trigonal F6 Na1 Pb1 Rb1 in P312, no. 149
functional: r2SCAN meta-GGA
effective mass of holes in the a–b plane: 44 m_0
hole mass parallel to the c-axis: 14 m_0

rhombohedral Ca4 O6 Ru1 in R-3c, no. 167
functional: r2SCAN meta-GGA
effective mass of holes in the a–b plane: 3.5 m_0
hole mass parallel to the c-axis: 1.2 m_0

orthorhombic Cs1 F6 Mn1 Zn1 in Imma, no. 74
functional: r2SCAN+U
m<sub>h</sub>* (∥ b): 4.1 m_0
hole mass parallel to the c-axis: 12 m_0
effective mass of holes in the a direction: 20 m_0

monoclinic SF<sub>6</sub>
functional: r2SCAN+rVV10
m<sub>h</sub>* (∥ b): 14 m_0
effective hole mass along the ab-plane normal: 33 m_0

monoclinic Ag1 Ge2 In1 O6 in C2/c, no. 15
functional: r2SCAN meta-GGA
hole effective mass at 19° from [101]: 6.8 m_0
m<sub>h</sub>* (∥ b): 10 m_0
hole effective mass at 17° from [10−1]: 14 m_0

orthorhombic Cd1 Cs1 Pu1 S3 in Cmcm, no. 63
functional: r2SCAN+rVV10
hole mass parallel to the c-axis: 1.9 m_0
effective mass of holes in the a direction: 6.4 m_0

MnPd3O8 in R-3m
functional: r2SCAN meta-GGA
effective mass of holes in the a–b plane: 10 m_0
hole mass parallel to the c-axis: 18 m_0

triclinic Hf2 N2 O1 in P1, no. 1
functional: r2SCAN meta-GGA
hole effective mass at 5° from [110]: 1.0 m_0
hole effective mass at 10° from the c* axis: 3.1 m_0
hole effective mass at 11° from [1−10]: 4.6 m_0

TbDyCu2O4 in P-3m1
functional: r2SCAN meta-GGA
effective mass of holes in the a–b plane: 2.7 m_0
hole mass parallel to the c-axis: 7.6 m_0

Rb5ErMo4O16 in P2/c
functional: r2SCAN meta-GGA
m<sub>h</sub>* (∥ b): 8.6 m_0
valence-band hole effective mass at an angle of 2° to c: 10 m_0

rhombohedral Ca2 P2 Se6 in R-3, no. 148
functional: r2SCAN+rVV10
effective mass of holes in the a–b plane: 2.5 m_0
hole mass parallel to the c-axis: 5.5 m_0

monoclinic H1 P1 S3 Tl1 in C2/m, no. 12
functional: r2SCAN meta-GGA
hole effective mass at 20° from the c* axis: 0.82 m_0
hole band mass in a direction inclined at 20° to [100]: 1.3 m_0
m<sub>h</sub>* (∥ b): 1.4 m_0

trigonal Ce1 Cl6 Li1 Na1 in P-31c, no. 163
functional: r2SCAN+rVV10
effective mass of holes in the a–b plane: 16 m_0
hole mass parallel to the c-axis: 3.8 m_0

monoclinic Ba2 Cd2 P3 in C2/m, no. 12
functional: r2SCAN+rVV10
m<sub>h</sub>* (∥ b): 0.24 m_0
hole effective mass at 3° from the c* axis: 0.61 m_0
hole band mass in a direction inclined at 3° to [100]: 11 m_0

trigonal H2 I1 La1 in P-3m1, no. 164
functional: r2SCAN+rVV10
effective mass of holes in the a–b plane: 0.89 m_0

monoclinic Ca1 Cs2 S4 Zn2 in C2/m, no. 12
functional: r2SCAN+rVV10
m<sub>h</sub>* (∥ b): 0.45 m_0
hole effective mass at 29° from the c* axis: 7.8 m_0
hole effective mass at 6° from [10−1]: 20 m_0

monoclinic Ca1 O8 Rb3 V2 in C2/m, no. 12
functional: r2SCAN meta-GGA
m<sub>h</sub>* (∥ b): 4.9 m_0
hole band mass in a direction inclined at 2° to [100]: 5.9 m_0
hole effective mass at 2° from the c* axis: 20 m_0

triclinic Co1 Mn2 O9 Sr4 in P1, no. 1
functional: r2SCAN+U
hole eff. mass (2° from bc-plane normal): 3.3 m_0
hole effective mass at 2° from [011]: 18 m_0
[01−1] hole mass: 50 m_0

monoclinic Br1 Cl2 F3 Rb6 in C2/m, no. 12
functional: r2SCAN+rVV10
m<sub>h</sub>* (∥ b): 0.99 m_0

triclinic C<sub>25</sub>H<sub>32</sub>F<sub>6</sub>NO<sub>2</sub>PRu in P1, no. 1
functional: r2SCAN+rVV10
hole band mass in a direction inclined at 5° to [100]: 16 m_0
effective mass of holes at 15° to the b-axis: 40 m_0

trigonal Br15 Cs2 La1 O3 Ta6 in P-31c, no. 163
functional: r2SCAN+rVV10
effective mass of holes in the a–b plane: 32 m_0
hole mass parallel to the c-axis: 16 m_0

tetragonal Eu2 O5 Pd1 Ra1 in P4/mbm, no. 127
functional: r2SCAN meta-GGA
effective mass of holes in the a–b plane: 8.7 m_0
hole mass parallel to the c-axis: 4.7 m_0

rhombohedral Ba3 In1 S6 Tb1 in R-3c, no. 167
functional: r2SCAN+rVV10
effective mass of holes in the a–b plane: 1.8 m_0
hole mass parallel to the c-axis: 1.8 m_0

monoclinic Ac2 Ni1 O6 Rh1 in P2<sub>1</sub>/c, no. 14
functional: r2SCAN+U
m<sub>h</sub>* (∥ b): 7.9 m_0
[10−1] hole mass: 8.3 m_0
hole eff. mass (21° from bc-plane normal): 14 m_0

simonite (TlHgAs<sub>3</sub>S<sub>6</sub>)
functional: r2SCAN meta-GGA
hole band mass in a direction inclined at 11° to [100]: 1.5 m_0
hole effective mass at 11° from the c* axis: 2.8 m_0
m<sub>h</sub>* (∥ b): 3.7 m_0

monoclinic Ce1 O3 V1 in P2<sub>1</sub>/c, no. 14
functional: r2SCAN+U
m<sub>h</sub>* (∥ b): 22 m_0
valence-band hole effective mass at an angle of 14° to c: 34 m_0
hole eff. mass (14° from bc-plane normal): 42 m_0

Tl4O3 in P21/m
functional: r2SCAN+rVV10
valence-band hole effective mass at an angle of 17° to c: 0.63 m_0
m<sub>h</sub>* (∥ b): 0.84 m_0
hole eff. mass (17° from bc-plane normal): 0.93 m_0

monoclinic Cs1 Rb1 Si1 Te3 in C2/m, no. 12
functional: r2SCAN+rVV10
m<sub>h</sub>* (∥ b): 1.1 m_0
effective hole mass along the ab-plane normal: 1.4 m_0
effective mass of holes in the a direction: 3.7 m_0

LiLuSe2 in R-3m
functional: r2SCAN meta-GGA
effective mass of holes in the a–b plane: 1.2 m_0
hole mass parallel to the c-axis: 0.46 m_0

Rb2SiF6 in P63mc
functional: r2SCAN meta-GGA
effective mass of holes in the a–b plane: 36 m_0

monazite-type EuPO<sub>4</sub>
functional: r2SCAN meta-GGA
m<sub>h</sub>* (∥ b): 3.6 m_0
hole eff. mass (10° from bc-plane normal): 6.8 m_0
valence-band hole effective mass at an angle of 10° to c: 18 m_0

triclinic Al1 O4 V1 in P-1, no. 2
functional: r2SCAN meta-GGA
effective mass of holes at 9° to the b-axis: 3.6 m_0
hole effective mass at 21° from the c* axis: 7.2 m_0
hole band mass in a direction inclined at 29° to [100]: 14 m_0